DFT results

Y2NiZn (space group P21/m) by DFT (r2SCAN) → second-highest principal plasma energy divided by the highest 0.96, solar absorptance of a flat surface 39 %, visible light transmittance of a film 10 nm thick 29 %, plasmonic figure of merit −ε′/ε″ at 633 nm 0.29, R at 633 nm 56 %, 633 nm reflectivity contrast between light polarizations 17 points
Ir5Sn7 (space group I4mm) by DFT (r2SCAN) → second-highest principal plasma energy divided by the highest 1, solar absorptance of a flat surface 52 %, visible light transmittance of a film 10 nm thick 25 %, plasmonic figure of merit −ε′/ε″ at 633 nm 0.00, R at 633 nm 45 %, 633 nm reflectivity contrast between light polarizations 4 points
WFe22B6 (space group F-43m) by DFT (r2SCAN) → second-highest principal plasma energy divided by the highest 1, solar absorptance of a flat surface 39 %, visible light transmittance of a film 10 nm thick 19 %, plasmonic figure of merit −ε′/ε″ at 633 nm 0.12, R at 633 nm 60 %, 633 nm reflectivity contrast between light polarizations 0 points
Pd6Te (space group R-3m) by DFT (r2SCAN) → second-highest principal plasma energy divided by the highest 1, solar absorptance of a flat surface 35 %, visible light transmittance of a film 10 nm thick 27 %, plasmonic figure of merit −ε′/ε″ at 800 nm 0.41, R at 800 nm 66 %, 800 nm reflectivity contrast between light polarizations 0 points
Ca9Mg4Ni (space group P63/mmc) by DFT (r2SCAN) → second-highest principal plasma energy divided by the highest 0.90, solar absorptance of a flat surface 24 %, visible light transmittance of a film 200 nm thick 0.00 %, plasmonic figure of merit −ε′/ε″ at 555 nm 1.88, R at 555 nm 75 %, 555 nm reflectivity contrast between light polarizations 4 points
Mg5FeRh6 (space group Immm) by DFT (r2SCAN) → second-highest principal plasma energy divided by the highest 0.92, solar absorptance of a flat surface 34 %, visible light transmittance of a film 200 nm thick 0.00 %, plasmonic figure of merit −ε′/ε″ at 555 nm 0.32, R at 555 nm 58 %, 555 nm reflectivity contrast between light polarizations 1 points
V-phase Sc2AlSi2 by r2SCAN+rVV10 → second-highest principal plasma energy divided by the highest 0.97, solar absorptance of a flat surface 47 %, visible light transmittance of a film 10 nm thick 18 %, plasmonic figure of merit −ε′/ε″ at 633 nm 0.00, R at 633 nm 50 %, 633 nm reflectivity contrast between light polarizations 5 points
HfZr2 (space group P6/mmm) by DFT (r2SCAN) → second-highest principal plasma energy divided by the highest 0.91, solar absorptance of a flat surface 41 %, visible light transmittance of a film 200 nm thick 0.00 %, plasmonic figure of merit −ε′/ε″ at 555 nm 0.00, R at 555 nm 55 %, 555 nm reflectivity contrast between light polarizations 5 points
ZrNbC2 (space group I41/amd) by DFT (r2SCAN) → second-highest principal plasma energy divided by the highest 1, solar absorptance of a flat surface 48 %, visible light transmittance of a film 10 nm thick 48 %, plasmonic figure of merit −ε′/ε″ at 633 nm 0.00, R at 633 nm 28 %, 633 nm reflectivity contrast between light polarizations 1 points
Heusler Co2ZrSn (space group Fm-3m) by DFT (r2SCAN) → second-highest principal plasma energy divided by the highest 1, solar absorptance of a flat surface 54 %, visible light transmittance of a film 200 nm thick 0.00 %, plasmonic figure of merit −ε′/ε″ at 555 nm 0.00, R at 555 nm 49 %, 555 nm reflectivity contrast between light polarizations 0 points
ZrNbP (space group Pnma) by DFT (r2SCAN) → second-highest principal plasma energy divided by the highest 0.99, solar absorptance of a flat surface 44 %, visible light transmittance of a film 200 nm thick 0.00 %, plasmonic figure of merit −ε′/ε″ at 555 nm 0.00, R at 555 nm 55 %, 555 nm reflectivity contrast between light polarizations 1 points
Nd4GaTe3 (space group P2/c) by r2SCAN+rVV10 → second-highest principal plasma energy divided by the highest 0.96, solar absorptance of a flat surface 60 %, plasmonic figure of merit −ε′/ε″ at 800 nm 0.00, R at 800 nm 42 %, 800 nm reflectivity contrast between light polarizations 2 points